First-principles data

junction between Ge0.15625Si0.84375 and Ge0.4375Si0.5625, (001) orientation, at the in-plane lattice constant of Si0.75Ge0.25 by HSE06 + SOC → CBO (Ge0.4375Si0.5625 relative to Ge0.15625Si0.84375) 0.179 eV, VBO (Ge0.15625Si0.84375 relative to Ge0.4375Si0.5625) -0.253 eV, calculated energy gap of Ge0.15625Si0.84375 1.01 eV, calculated energy gap of Ge0.4375Si0.5625 0.936 eV
GaAs0.5Sb0.5/AlAs on In0.475Al0.525As(001) by HSE06 + SOC → CBO (AlAs relative to GaAs0.5Sb0.5) 0.0674 eV, VBO (GaAs0.5Sb0.5 relative to AlAs) 0.840 eV, calculated energy gap of GaAs0.5Sb0.5 0.763 eV, calculated energy gap of AlAs 1.67 eV
junction between Ga0.375In0.625As and In0.4375Al0.3125Ga0.25As, (001) orientation, at the in-plane lattice constant of InP by HSE06 + SOC → CBO (In0.4375Al0.3125Ga0.25As relative to Ga0.375In0.625As) 0.386 eV, VBO (Ga0.375In0.625As relative to In0.4375Al0.3125Ga0.25As) 0.172 eV, calculated energy gap of Ga0.375In0.625As 0.536 eV, calculated energy gap of In0.4375Al0.3125Ga0.25As 1.09 eV
junction between β-Ga1.75Al0.25O3 and β-Ga0.75Al1.25O3, (−201) orientation, at the in-plane lattice constant of β-Ga1.75Al0.25O3 by a dielectric-dependent hybrid + SOC → CBO (β-Ga0.75Al1.25O3 relative to β-Ga1.75Al0.25O3) 0.874 eV, calculated energy gap of β-Ga1.75Al0.25O3 5.31 eV, calculated energy gap of β-Ga0.75Al1.25O3 6.44 eV
junction between Ga0.25In0.75As and AlSb0.75As0.25, (001) orientation, at the in-plane lattice constant of AlSb0.75As0.25 by HSE06 + SOC → CBO (AlSb0.75As0.25 relative to Ga0.25In0.75As) 1.21 eV, VBO (Ga0.25In0.75As relative to AlSb0.75As0.25) -0.0562 eV, calculated energy gap of Ga0.25In0.75As 0.319 eV, calculated energy gap of AlSb0.75As0.25 1.47 eV
junction between In0.8125Ga0.1875As0.6875P0.3125 and In0.875Ga0.125As0.625P0.375, (001) orientation, at the in-plane lattice constant of InP by HSE06 + SOC → CBO (In0.875Ga0.125As0.625P0.375 relative to In0.8125Ga0.1875As0.6875P0.3125) -0.0188 eV, VBO (In0.8125Ga0.1875As0.6875P0.3125 relative to In0.875Ga0.125As0.625P0.375) 0.0192 eV, calculated energy gap of In0.8125Ga0.1875As0.6875P0.3125 0.728 eV, calculated energy gap of In0.875Ga0.125As0.625P0.375 0.729 eV
KTaO3/CaHfO3 on SrTiO3(001) by a dielectric-dependent hybrid + SOC (remark: this method failed a lab check: barrier for electrons) → CBO (CaHfO3 relative to KTaO3) 2.82 eV
ZnS0.5Te0.5/In0.625Al0.375P on In0.95Ga0.05P(110) by HSE06 + SOC (remark: this method failed a lab check: barrier for electrons) → CBO (In0.625Al0.375P relative to ZnS0.5Te0.5) -0.139 eV
In0.5625Al0.0625Ga0.375As/In0.625Al0.375P on InP(001) by HSE06 + SOC → CBO (In0.625Al0.375P relative to In0.5625Al0.0625Ga0.375As) 0.771 eV, VBO (In0.5625Al0.0625Ga0.375As relative to In0.625Al0.375P) 0.475 eV, calculated energy gap of In0.5625Al0.0625Ga0.375As 0.691 eV, calculated energy gap of In0.625Al0.375P 1.94 eV
junction between InP0.8125As0.1875 and Al0.5In0.5As, (001) orientation, at the in-plane lattice constant of InP by HSE06 + SOC → CBO (Al0.5In0.5As relative to InP0.8125As0.1875) 0.319 eV, VBO (InP0.8125As0.1875 relative to Al0.5In0.5As) -0.0564 eV, calculated energy gap of InP0.8125As0.1875 1.17 eV, calculated energy gap of Al0.5In0.5As 1.43 eV
junction between Ga0.4375In0.5625As and Al0.625In0.375As, (001) orientation, at the in-plane lattice constant of InP by HSE06 + SOC → CBO (Al0.625In0.375As relative to Ga0.4375In0.5625As) 0.709 eV, VBO (Ga0.4375In0.5625As relative to Al0.625In0.375As) 0.301 eV, calculated energy gap of Ga0.4375In0.5625As 0.601 eV, calculated energy gap of Al0.625In0.375As 1.61 eV
junction between Ga0.75In0.25As and Ga0.5625Al0.4375As, (001) orientation, at the in-plane lattice constant of GaAs by HSE06 + SOC → CBO (Ga0.5625Al0.4375As relative to Ga0.75In0.25As) 0.608 eV, VBO (Ga0.75In0.25As relative to Ga0.5625Al0.4375As) 0.358 eV, calculated energy gap of Ga0.75In0.25As 0.950 eV, calculated energy gap of Ga0.5625Al0.4375As 1.92 eV